With PET-MAD-S 1.6 (machine-learned potential), we obtain for Cd1 O4 Zn3 [Pm] (+3% biaxial strain in the (001) plane, other dimensions held) an energy relative to the unstrained cell of 19.56 meV/atom and a mean in-plane stress, positive in tension of 7.712 GPa. Calculations on Al3 Cu3 Ni2 [C2/m] (+3% biaxial strain in the (010) plane) with PET-OMAD-S (machine-learned potential) yield an energy relative to the unstrained cell of 12.34 meV/atom and a mean in-plane stress, positive in tension of 4.888 GPa. Calculations on antiperovskite Fe3RhN (+1% biaxial strain in the (001) plane, other dimensions held) with MACE-MPA-0 (machine-learned potential) yield an energy relative to the unstrained cell of 2.439 meV/atom and a mean in-plane stress, positive in tension of 3.373 GPa. Calculations on 14H-silicon carbide (+1.6% uniaxial strain along [11-20], other dimensions held) with Tersoff (force field) yield an energy relative to the unstrained cell of 4.130 meV/atom and a uniaxial stress, positive in tension of 8.118 GPa. With DFT (PBEsol), we obtain for LaRh3Ga2 [P6/mmm] (-1% biaxial strain in the (0001) plane) (remark: doubtful) an energy relative to the unstrained cell of 2.366 meV/atom. Calculations on Mg2PtPd [Fm-3m] (+1% uniaxial strain along [111]) with SevenNet-l3i5 (machine-learned potential) yield an energy relative to the unstrained cell of 0.541 meV/atom and a uniaxial stress, positive in tension of 1.062 GPa. Calculations on TiCo2Al2 [I4/mmm] (-1% biaxial strain in the (001) plane) with PET-OMat-S (machine-learned potential) yield an energy relative to the unstrained cell of 0.896 meV/atom and a mean in-plane stress, positive in tension of -1.131 GPa. Calculations on rhombohedral BTO [R3m] (-4.5% uniaxial strain along [0001]) with PW91 yield an energy relative to the unstrained cell of 20.13 meV/atom and a uniaxial stress, positive in tension of -10.97 GPa. Calculations on Ba3 O9 Sn2 Zr1 [Cmmm] (-1.5% biaxial strain in the (001) plane) with rigid-ion Morse (force field) yield an energy relative to the unstrained cell of 7.116 meV/atom and a mean in-plane stress, positive in tension of -5.499 GPa. With PET-OMat-S (machine-learned potential), we obtain for N5 Sc3 Y2 [R-3m] (-4.5% biaxial strain in the (0001) plane, other dimensions held) an energy relative to the unstrained cell of 78.80 meV/atom and a mean in-plane stress, positive in tension of -24.08 GPa. Calculations on ZnGeAs2 [R3m] (+1.8% shear strain between [1-100] and [0001]) with PET-OMAD-S (machine-learned potential) yield an energy relative to the unstrained cell of 0.561 meV/atom and a shear stress of 0.455 GPa. With DFT (PBE), we obtain for Ge1 O4 Sn1 [Cmmm] (+1% uniaxial strain along [001]) an energy relative to the unstrained cell of 0.993 meV/atom and a uniaxial stress, positive in tension of 2.908 GPa. Calculations on I1 La1 S4 Sc2 [P4/mmm] (-2% uniaxial strain along [100]) with DFT (PBEsol) yield an energy relative to the unstrained cell of 1.806 meV/atom and a uniaxial stress, positive in tension of -0.916 GPa. With PET-OMat-S (machine-learned potential), we obtain for alpha-quartz SiO2 [P3221] (+1.2% biaxial strain in the (0001) plane) an energy relative to the unstrained cell of 1.069 meV/atom and a mean in-plane stress, positive in tension of 1.061 GPa. With PET-OMat-S (machine-learned potential), we obtain for Ge2 Hf1 Nb1 O8 [C222] (-2.4% uniaxial strain along [010]) an energy relative to the unstrained cell of 3.494 meV/atom and a uniaxial stress, positive in tension of -3.680 GPa. Calculations on Cd1 S2 Zn1 [P-4m2] (-1% biaxial strain in the (110) plane) with Stillinger-Weber (force field) yield an energy relative to the unstrained cell of 1.585 meV/atom and a mean in-plane stress, positive in tension of -1.183 GPa. With PET-OMat-S (machine-learned potential), we obtain for wurtzite indium antimonide (+0.75% shear strain between [0001] and [11-20]) an energy relative to the unstrained cell of 0.087 meV/atom and a shear stress of 0.110 GPa. Calculations on hexagonal InGaO3 [P63/mmc] (-1.5% biaxial strain in the (11-20) plane) with DFT (LDA) yield an energy relative to the unstrained cell of 4.715 meV/atom and a mean in-plane stress, positive in tension of -4.181 GPa. Calculations on wurtzite gallium nitride (+3% biaxial strain in the (0001) plane, other dimensions held) with RPBE+D3 yield an energy relative to the unstrained cell of 26.91 meV/atom and a mean in-plane stress, positive in tension of 11.52 GPa. With SevenNet-l3i5+D3(BJ) (machine-learned potential), we obtain for B2 rubidium bromide (+0.75% uniaxial strain along [110]) an energy relative to the unstrained cell of 0.122 meV/atom and a uniaxial stress, positive in tension of 0.147 GPa. With PET-OMat-S (machine-learned potential), we obtain for ilmenite lithium niobate (+2.4% biaxial strain in the (0001) plane) an energy relative to the unstrained cell of 11.42 meV/atom and a mean in-plane stress, positive in tension of 6.372 GPa. With PET-MAD-S 1.6 (machine-learned potential), we obtain for příbramite (copper antimony diselenide) (+1.2% biaxial strain in the (010) plane) an energy relative to the unstrained cell of 1.362 meV/atom and a mean in-plane stress, positive in tension of 0.750 GPa. With SCAN, we obtain for Au1 Cu1 Sn2 [C2/m] (-3% uniaxial strain along [001]) (remark: doubtful) an energy relative to the unstrained cell of 10.63 meV/atom. Calculations on Cu2 K1 Se4 V1 [Ama2] (-2% biaxial strain in the (100) plane) with MACE-MPA-0 (machine-learned potential) yield an energy relative to the unstrained cell of 2.974 meV/atom and a mean in-plane stress, positive in tension of -0.950 GPa. Calculations on O6 Si2 Ti1 [C222] (-1% uniaxial strain along [100]) with PET-OMat-S+D3(BJ) (machine-learned potential) yield an energy relative to the unstrained cell of 0.504 meV/atom and a uniaxial stress, positive in tension of -0.910 GPa. Calculations on Cu1 Ga1 O4 Si1 [Cc] (+3% biaxial strain in the (001) plane) with DFT (r2SCAN) yield an energy relative to the unstrained cell of 10.71 meV/atom and a mean in-plane stress, positive in tension of 4.821 GPa. Calculations on Hf1 S4 Ti1 [P-3m1] (+2% biaxial strain in the (0001) plane) with optB88-vdW yield an energy relative to the unstrained cell of 7.937 meV/atom and a mean in-plane stress, positive in tension of 3.084 GPa. With BLYP, we obtain for tetragonal SZO [I4/mcm] (+1.6% uniaxial strain along [001], other dimensions held) an energy relative to the unstrained cell of 3.461 meV/atom and a uniaxial stress, positive in tension of 4.573 GPa. With PET-OMat-S (machine-learned potential), we obtain for Al1 Ga3 N4 [P3m1] (+2.4% biaxial strain in the (10-10) plane, other dimensions held) an energy relative to the unstrained cell of 16.72 meV/atom and a mean in-plane stress, positive in tension of 9.263 GPa. Calculations on MgZn3S2Se2 [P3m1] (-2.25% uniaxial strain along [0001]) with DFT (PBE) yield an energy relative to the unstrained cell of 3.353 meV/atom and a uniaxial stress, positive in tension of -2.095 GPa. With MEAM (force field), we obtain for 2H-aluminum nitride (+0.75% biaxial strain in the (0001) plane) an energy relative to the unstrained cell of 1.288 meV/atom and a mean in-plane stress, positive in tension of 2.582 GPa. Calculations on sodium carbonate [C2/m] (+0.75% biaxial strain in the (001) plane) with DFT (r2SCAN) yield an energy relative to the unstrained cell of 0.497 meV/atom and a mean in-plane stress, positive in tension of 0.924 GPa.